| compound | space group | case | functional | remark | result |
|---|---|---|---|---|---|
| tetragonal Co2 Ir1 Rh1 | I4̄m2, #119 | (100) surface, 5.4 Å thick layer | DFT-r2SCAN | - | mean distance to the closest neighbouring atom 2.569 angstrom; film thickness (nucleus to nucleus) 3.667 angstrom; minimum nearest-neighbour distance 2.561 angstrom |
| VMo6 | R-3m | (0001) surface, 6.3 Å film | HISS | - | calculated energy band gap 0.00 eV |
| LiTlZnSe2 | C2/m | (010) surface, 4.1 Å film | DFT-PBEsol | - | ionization potential 5.13 eV |
| rhombohedral H2 Hf1 Se1 | R3̄m, #166 | neutral vacancy on the hydrogen sublattice (10-fold site), 32-atom supercell, referenced to the pure elements | HSE06+D3(BJ) | doubtful: it includes the strain energy of another functional's geometry | formation energy 0.90 eV |
| rhombohedral Pt3 Te8 | R3̄, #148 | (0001) surface, 7.2 Å thick layer | DFT-PBEsol | - | DOS within ~0.2 eV of EF 0.495 states/eV per atom |
| Sr2CdO3 | Immm | - | sX-LDA | - | average electron effective mass 0.33 m0 |
| orthorhombic Co5 Ni3 | Cmmm, #65 | platinum at the cobalt position (site 1 of 3), 1 out of 20 | DFT-PBEsol | - | DOS within ~0.4 eV of EF 1.109 states/eV per atom; spin polarization near EF -65.09 %; M_tot per cell 39.83 μB; maximum local spin moment 1.722 μB |
| rhombohedral O6 Sb1 Sc1 Zn2 | R3, #146 | tin at the antimony position, 1 out of 4 | DFT-r2SCAN | - | calculated largest Eg near the Fermi energy 3.323 eV; calculated electronic gap between occupied and empty levels 0.000 eV |
| tetragonal Mn4 Nb5 W1 | P4/mmm, #123 | (110) surface, 8.7 Å thick layer | DFT-HSE06 | doubtful: it includes the strain energy of another functional's geometry | specific surface energy 1.22 J/m^2 |
| Au1 Pt1 Sn2 Sr1 | - | (100) thin film, film thickness ~9 Å, plane indexed on the ordered lattice | DFT-HSE06 | - | calculated energy band gap 0.00 eV |
| orthorhombic Ca1 Cu1 Si2 | Cmcm, #63 | - | PET-OMat-S (machine-learned potential) | - | cell volume per atom 18.5 A^3/atom |
| monoclinic Cu1 In1 Se3 Sr1 | P2₁/m, #11 | neutral vacancy on the indium sublattice, 24-atom supercell, referenced to the pure elements | DFT-PBEsol | - | formation energy 3.00 eV |
| orthorhombic Ir1 O1 Ti3 | Cmcm, #63 | (110) surface, 11.4 Å thick layer | r2SCAN+rVV10 | doubtful: it includes the strain energy of another functional's geometry | specific surface energy 2.50 J/m^2 |
| monoclinic Co1 Mg4 | C2/c, #15 | - | DFT-HSE06 | doubtful: it includes the strain energy of another functional's geometry | formation energy 0.06 eV/atom |
| monoclinic Al1 Sb1 Te3 | P2₁/m, #11 | (010) surface, 6.1 Å thick layer | DFT (LDA) | doubtful: it includes the strain energy of another functional's geometry | specific surface energy 0.35 J/m^2 |
| monoclinic Hf1 O8 Sn1 Zn4 | P2/m, #10 | - | DFT-HSE06 | - | calculated largest Eg near the Fermi energy 3.420 eV; calculated electronic gap between occupied and empty levels 3.420 eV |